Simulation summary

crystal; symmetry; functional; remark; excess enthalpy over a mechanical mixture of I4/mmm SrMg2Bi2 and I4/mmm SrMg2Sb2 [meV per atom]
BiMg2SrSb; #63; WC; doubtful: it includes the strain energy of another functional's geometry; 1.314